iron nitride FeN₂ (space group Pnnm) | DFT (r2SCAN) | largest atomic moment: 1.83 μB | magnetisation: 0.91 T | size of the spin polarisation at Fermi level: 33 % | lead of parallel spins over the best other order: 21 meV per magnetic atom